Simulation summary

crystal	system	method	mean travel of the anions relative to the cations [Å]	effective charge of an anion over its travel [e]
wurtzite GaN with Zn on 16.7% of the cation sites and Zr on 16.7% of the cation sites	(0001) film at -2% biaxial strain, one quasi-random Ga32Zn8Zr8N48 cell, uniform polarization reversal through the layered hexagonal structure	r2SCAN+rVV10	1.328	-2.90
Be and Si co-doped wurtzite GaN (25% and 25% of cation sites, respectively)	stress-free, single Ga24Be12Si12N48 special quasirandom structure, collective polarization reversal through the hexagonal-BN-like intermediate	r2SCAN+rVV10	1.220	-2.96
Ga-doped polar orthorhombic ZrO2 (Pca2₁) with Ga on 6.25% of cation sites and charge-compensating vacancies on 1.56% of O sites	(001)-oriented film at 0% epitaxial strain, biaxial, one Zr30Ga2O63 special quasirandom structure, uniform switching through the Pbcm phase, oxygen ions passing through the cation planes	r2SCAN+rVV10	0.763	-2.01
Be and Ge co-doped wurtzite GaN (16.7% and 16.7% of cation sites, respectively)	stress-free, single Ga32Be8Ge8N48 special quasirandom structure, collective polarization reversal through the hexagonal-BN-like intermediate	r2SCAN+rVV10	1.252	-2.97